Simulation summary

compound, system, functional, remark, ¹⁷O quadrupole coupling C_Q (eQV_zz/h) [MHz]
amorphous InGaZnO4, "O atom (bonded to 2 In and 2 Ga; 3.43 Å from the defect) at interstitial H (charge +1; as a hydroxyl; nearest metals In at 2.5 Å, Ga at 2.6 Å, Ga at 2.7 Å, Zn at 2.7 Å and In at 3.0 Å)", HSE06 on r²SCAN geometries, such values missed their lab check; a learned potential made the glass, -2.30